Computed values

1. calcium lanthanum gallium oxide (CaLaGa$_{3}$O$_{7}$) (Cmm2, #35): r2SCAN meta-GGA formation energy from the elements -2.7 eV/atom